1. Ag$_{2}$S (#129): r2SCAN meta-GGA formation enthalpy -0.1 eV/atom; vs measured: Ag2S (alpha orthorhombic, P21/c): formation enthalpy -32.59 kJ/mol
2. BaI$_{6}$In$_{2}$Pb (#146): r²SCAN+rVV10 formation enthalpy -1.0 eV/atom
3. GeNi$_{2}$Zn$_{3}$ (#227): r2SCAN meta-GGA formation enthalpy -0.2 eV/atom
4. Ca$_{4}$Pt$_{2}$Sr (#11): r2SCAN meta-GGA formation enthalpy -0.7 eV/atom
5. LaPb$_{2}$Se$_{4}$Tl (#10): r²SCAN+rVV10 formation enthalpy -1.1 eV/atom
6. As$_{2}$Ni$_{3}$O$_{8}$ (#2): r²SCAN+U formation enthalpy -1.4 eV/atom; vs measured: As2Ni3O8 (phase not stated): formation enthalpy -1.4744 eV/atom (298.15 K)
7. MgPd$_{9}$V$_{2}$ (#123): r2SCAN meta-GGA formation enthalpy -0.4 eV/atom
8. TiNiAl5 (P4/mmm): r2SCAN meta-GGA formation enthalpy -0.4 eV/atom
9. AuBiPd$_{2}$ (#123): r2SCAN meta-GGA formation enthalpy -0.2 eV/atom
10. RhTiV (#65): r2SCAN meta-GGA formation enthalpy -0.6 eV/atom
11. CdLi$_{2}$O$_{12}$P$_{4}$ (#62): r2SCAN meta-GGA formation enthalpy -2.3 eV/atom
12. Ac$_{3}$Pt$_{4}$Si$_{2}$ (#12): r2SCAN meta-GGA formation enthalpy -1.2 eV/atom
13. AlIn$_{2}$LaPd$_{4}$ (#166): r2SCAN meta-GGA formation enthalpy -0.8 eV/atom
14. BrCl$_{6}$Rb$_{2}$Sb (#2): r²SCAN+rVV10 formation enthalpy -1.4 eV/atom
15. Hf4ON (P21/c): r2SCAN meta-GGA formation enthalpy -1.6 eV/atom
16. Al$_{8}$Fe$_{4}$Ti (#139): r2SCAN meta-GGA formation enthalpy -0.3 eV/atom
17. KRaBiO4 (I4mm): r2SCAN meta-GGA formation enthalpy -1.8 eV/atom
18. As$_{4}$MgNi$_{3}$Sr$_{2}$ (#115): r2SCAN meta-GGA formation enthalpy -0.8 eV/atom
19. PuSe2Cl4 (P-1): r²SCAN+rVV10 formation enthalpy -1.4 eV/atom
20. B$_{4}$Fe$_{3}$Sc (#63): r2SCAN meta-GGA formation enthalpy -0.3 eV/atom
21. C13H9BF2N2O (Cc): r²SCAN+rVV10 formation enthalpy -0.3 eV/atom
22. FePt$_{3}$Zn (#15): r2SCAN meta-GGA formation enthalpy -0.4 eV/atom
23. C$_{13}$H$_{10}$ClI$_{2}$N (#15): r²SCAN+rVV10 formation enthalpy -0.1 eV/atom
24. Ca$_{8}$N$_{4}$Se (#216): r2SCAN meta-GGA formation enthalpy -1.1 eV/atom